Computed values

Cr2FeSe4(110) surface (space group C2/m), 6.8 Å slab by DFT-r2SCAN => work function φ 4.90 eV
MoCoNi2Si5 (space group Imm2), (010) surface, 3.8 Å film by optPBE-vdW => work function φ 4.85 eV
AgGeSc(11-20) surface (space group P-6m2), 4.3 Å slab by vdW-DF-cx => work function φ 3.92 eV
InNb3(110) surface (space group P4/mmm), 9.6 Å slab by DFT (LDA) => work function φ 4.58 eV